Q: What does r2SCAN give for monoclinic Cs2HfBrCl5 (Cm, no. 8)?
A: The magnetic moment is 0.00 μB per atom.

Q: What does r2SCAN give for orthorhombic neodymium silver telluride NdAgTe2 (P21212, no. 18) (remark: 4f moments left out)?
A: The magnetic moment is 0.00 μB per atom.

Q: What does r2SCAN+rVV10 give for orthorhombic ZrHCl2 (Cmcm, no. 63)?
A: The magnetic moment is 0.00 μB per atom.

Q: What does rev-vdW-DF2 give for tetragonal TeI4F2 (I4/mmm, no. 139)?
A: The magnetic moment is 0.00 μB per atom.

Task: estimate the r2SCAN+rVV10 result for orthorhombic barium zinc hydride BaZnH (Cmcm, no. 63).
Answer: magnetic moment 0.00 μB per atom

Q: What does r2SCAN+D4 give for BiAsTe2S (P3m1)?
A: The magnetic moment is 0.00 μB per atom.

Task: estimate the r2SCAN result for cubic calcium scandium osmium hydride CaScOsH6 (F-43m, no. 216).
Answer: magnetic moment 0.10 μB per atom

Q: What does r2SCAN give for SrZrN2 (R-3m)?
A: The magnetic moment is 0.00 μB per atom.

Task: estimate the r2SCAN result for monoclinic lanthanum cadmium tin oxide La2CdSnO6 (P21/c, no. 14).
Answer: magnetic moment 0.00 μB per atom

Task: estimate the r2SCAN result for trigonal Li2PdAg3 intermetallic (P-3m1, no. 164).
Answer: magnetic moment 0.00 μB per atom

Q: What does r2SCAN+rVV10 give for monoclinic sodium bismuth telluride Na4Bi2Te (C2/m, no. 12)?
A: The magnetic moment is 0.00 μB per atom.

Task: estimate the r2SCAN result for monoclinic Nb2V3Ga intermetallic (Cm, no. 8) (remark: the magnetic order is undecided).
Answer: magnetic moment 0.00 μB per atom